First-principles data

MgBaPO4F [C2/c]
functional: HSE06
remark: doubtful
harmonic mean of the directional hole effective masses: 2.247 m_e

Ag2SrBaP2 [P-3m1], (0001) biaxial strain, ε = -2.4%
functional: PBEsol
cell volume per atom: 23.3 Å³ per atom

Hg2Ag2P2Se5S3 [P1]
functional: r2SCAN
relative permittivity εr (electronic contribution, averaged over directions): 7.629
isotropically averaged refractive index n(λ → ∞): 2.762

Zn3CdSe2Te2 [P3m1]
functional: PBEsol
elastic modulus C44: 17.27 GPa
Hill-averaged Poisson ratio: 0.325
polycrystalline longitudinal sound velocity: 3.736 km/s
transverse elastic wave velocity in the polycrystal: 1.901 km/s
Debye temperature from elastic constants: 212.7 K